{"formula": "W(110)/m-HfO2(010)/W(110) MIM structure with 5.6 added oxygen atoms per nm²", "case": "added Al atom (bonded to 1 O at 1.87 Å and 10 W at 2.69 to 3.19 Å; in the electrode's outer plane) at Al on W's site (in the electrode's outer plane) in a stack", "xc": "LAK ΔSCF on r2SCAN geometries", "remark": "atoms' shifts narrowly missed their lab check; one small model of the interface; the oxide's binding energies are probably too high", "Al 2p BE (vs. EF, calibrated to one measured line) [eV]": 72.68}